Simulation summary

## Ba3(BO3)2 (barium orthoborate) (No. 167)
r²SCAN+rVV10 results
effective hole mass mh* along the direction of largest mass: 16.81 m_0
energy separation between the highest and second-highest valence bands at the VBM k-point: 0.02 eV
smallest vertical gap to the next band up among states near the conduction band edge: 0.03 eV
minimum splitting between the top two valence bands near the VBM: 0.00 eV
energy separation between the CBM and the opposite-spin conduction band edge: 0.00 eV
absolute VBM offset between spin channels: 0.00 eV

## Na2CdSnO4 (P2/m)
r2SCAN results
Fröhlich αe: 1.78
electron Fröhlich polaron binding energy E_pol: 96.5 meV
hole Fröhlich coupling constant α: 7.24
⟨ħω_LO⟩: 53 meV
electronic dielectric constant used for the polaron calculation: 3.61
zero-frequency permittivity ε(0) used in polaron modelling: 11.7

## CaSbTe3Tl (No. 12)
r²SCAN, on the structure from rev-vdW-DF2 results
high-frequency dielectric constant calculated with r2SCAN: 19.35

## Cs2HgS (No. 160)
r²SCAN with spin-orbit coupling results
CBM spin splitting (r2SCAN): 280 meV
r²SCAN spin-splitting energy ΔE at the VBM: 11 meV
valley splitting at the valence band maximum (r2SCAN): 11 meV

## Ag3Na2Pt (No. 166)
r2SCAN results
net spin moment: 0.00 Bohr magnetons per atom

## Ge4I2Te3 (No. 8)
optB88-vdW results
net spin moment: 0.00 Bohr magnetons per atom

## As2Sn2Sr (No. 166)
r²SCAN+rVV10 results
calculated band gap: 0.00 eV

## BaZnGeSe4 (I222)
r2SCAN results
calculated band gap: 1.84 eV
measured: BaZnGeSe4 (orthorhombic): band gap = 2.46 eV

## Tl2HfBr6 (thallium hafnium bromide) (No. 225)
r²SCAN+rVV10 results
ΔEf: -1.35 eV atom⁻¹

## HgPt3S4 (No. 14)
r²SCAN+rVV10 results
net spin moment: 0.00 Bohr magnetons per atom

## NaCoO2 (R3m)
r²SCAN+U results
ΔEf: -1.50 eV atom⁻¹

## B2Os2Ra (No. 139)
r²SCAN+rVV10 results
net spin moment: 0.00 Bohr magnetons per atom